Simulation summary

DFT-r2SCAN predicts that near-interfacial V_O defect with one H atom added, a-Hf0.5Zr0.5O2 on a-SiO2 (0.3 Å into the a-Hf0.5Zr0.5O2 from interface 1) (remark: one site in one model; shallow levels aren't counted; the passivant doesn't stay bonded at the defect; includes a wider rearrangement of the stack; its depth differs with its charge) has a stable defect charge at E_F − E_V = 0, with E_V that of a-Hf0.5Zr0.5O2 of 3 e and an equilibrium charge state at E_F = E_C in a-Hf0.5Zr0.5O2 of -1 e.